Calculated properties

Task: estimate the r2SCAN result for SrPdAs (space group P-6m2).
Answer: stiffness matrix element C33 88.67 GPa, stiffness matrix element C44 28.43 GPa, Poisson's ratio from the Hill-averaged bulk and shear moduli 0.299, polycrystalline P-wave velocity 4.291 km/s, shear sound speed (polycrystalline) 2.295 km/s and elastic-constant Debye temperature T_D 265.4 K

Task: estimate the r2SCAN result for Mg3TeSe2 (space group Immm) (biaxial ε_∥ = +1%, (010) plane).
Answer: average electron effective mass 0.27 m_e